Computed values

crystal & symmetry & system & method & remark & substitution energy [eV] \\
\hline
cubic BaZrO3 & Pm-3m & Ir substituting for Zr, 1 in 8 & r²SCAN-L & doubtful: it includes the strain energy of another functional's geometry & 8.7 \\
Al₂Ti₃Zn & P4/mmm, tetragonal & lead dopant on an aluminum site, 1/18 substitution & r2SCAN meta-GGA & - & 1.2 \\
Al₄Co₂TaTi & P4mm, tetragonal & zirconium dopant on a tantalum site, 1/4 substitution & r2SCAN meta-GGA & - & -0.3 \\
B₃CoFeNi & Cm, monoclinic & copper dopant on a nickel site (site 2 of 2), 1/6 substitution & BEEF-vdW & doubtful: it includes the strain energy of another functional's geometry & 1.2 \\
tetragonal scheelite BiVO4 & I41/a & Hf substituting for V, 1 in 4 & r²SCAN+rVV10 & doubtful: it includes the strain energy of another functional's geometry & -0.9 \\
BaCaLi₂P₂ & P-3m1, trigonal & cesium dopant on a barium site, 1/4 substitution & rSCAN & doubtful: it includes the strain energy of another functional's geometry & 2.7 \\
In2Ge2O7 & Fd-3m & Sr substituting for In, 1 in 8 & DFT (PBEsol) & - & -1.3 \\
BiTeY₂ & R-3m, rhombohedral & iodine dopant on a tellurium site, 1/7 substitution & r2SCAN meta-GGA & - & 1.4 \\
Ge₈SSe₇ & Pm, monoclinic & arsenic dopant on a selenium site (site 3 of 5), 1/14 substitution & PET-OMAD-S (machine-learned potential) & doubtful: it includes the strain energy of another functional's geometry & 0.8 \\
CaCuO2 & P4/mmm & Pd substituting for Cu, 1 in 8 & MACE-MPA-0 (machine-learned potential) & - & 0.8 \\
2H-Te₂W & - & germanium dopant on a tellurium site, 1/16 substitution & DFT-LDA & doubtful: it includes the strain energy of another functional's geometry & 1.7 \\
Hg2SSe & I-42d & As substituting for Se, 1 in 10 & SOGGA & - & 1.2 \\
B2 RuV & Pm-3m, cubic & potassium dopant on a vanadium site, 1/16 substitution & r²SCAN+SOC & doubtful: it includes the strain energy of another functional's geometry & 5.1 \\
D022 Al₃Ti & - & platinum dopant on an aluminum site (site 2 of 2), 1/27 substitution & vdW-DF3-opt1 & doubtful: it includes the strain energy of another functional's geometry & -0.8 \\
Ta3PbS6 & P63/mcm & Nb substituting for Ta (site 1 of 2), 1 in 12 & r2SCAN meta-GGA & - & -0.2 \\
Li3NbO4 & I-43m & V substituting for Nb, 1 in 4 & DFT (PBEsol) & - & 1.2 \\
NTi₃Zn₃ & Fd-3m, cubic & phosphorus dopant on a nitrogen site, 1/4 substitution & r²SCAN+D3(BJ) & - & 2.2 \\
Ag₁₃In₃ & Amm2, orthorhombic & mercury dopant on an indium site (next to 11 Ag and 1 In), 1/6 substitution & r²SCAN+SOC & doubtful: it includes the strain energy of another functional's geometry & 0.2 \\
AlCrF₆ & P-31c, trigonal & indium dopant on an aluminum site, 1/6 substitution & r²SCAN+rVV10 & - & 4.6 \\
Pd₃Si₄Sr₂Zn & C222, orthorhombic & copper dopant on a palladium site (4-fold site), 1/9 substitution & r2SCAN meta-GGA & - & 1.0 \\
LaPd4Al & Cmmm & Sc substituting for La, 1 in 6 & DFT (PBEsol) & - & 0.9 \\
NiSiTi & P-62m, hexagonal & gallium dopant on a silicon site (next to 3 Ni and 6 Ti), 1/9 substitution & DFT (PBEsol) & - & 1.2 \\
BaLa₂O₅Zn & I4/mcm, tetragonal & gold dopant on a zinc site, 1/4 substitution & r²SCAN+D3(BJ)-ATM & - & 4.4 \\
CuIrMo₆ & Pm-3, cubic & silver dopant on a copper site, 1/4 substitution & r2SCAN meta-GGA & - & 1.0 \\
GaN₅Sc₂Y₂ & R3m, rhombohedral & zirconium dopant on a scandium site (site 2 of 2), 1/6 substitution & vdW-DF3-opt1 & doubtful: it includes the strain energy of another functional's geometry & -0.3 \\
Cu₂GePd₆ & C2/m, monoclinic & bismuth dopant on a germanium site, 1/4 substitution & PET-OMat-S (machine-learned potential) & - & 1.0 \\
W2B & I4/mcm & Ir substituting for W, 1 in 16 & HSE06 hybrid DFT & - & 0.2 \\
Mn₂W & Fd-3m, cubic & iron dopant on a manganese site, 1/16 substitution & optB86b-vdW & doubtful: it includes the strain energy of another functional's geometry & 0.0 \\
C₂OZr₃ & C2/m, monoclinic & fluorine dopant on an oxygen site, 1/6 substitution & SevenNet-0 (machine-learned potential) & - & 1.1 \\
AsInRb & C2/m, monoclinic & germanium dopant on an indium site, 1/12 substitution & DFT-LDA & doubtful: it includes the strain energy of another functional's geometry & 0.9 \\
AlC₄Zr₆ & P2₁/m, monoclinic & lead dopant on an aluminum site, 1/4 substitution & BLYP & doubtful: it includes the strain energy of another functional's geometry & 0.8 \\
C₂Cr₃Si₂Ti & P3m1, trigonal & nitrogen dopant on a carbon site (next to 3 Cr and 3 Ti), 1/8 substitution & MACE-MPA-0 (machine-learned potential) & - & -1.1 \\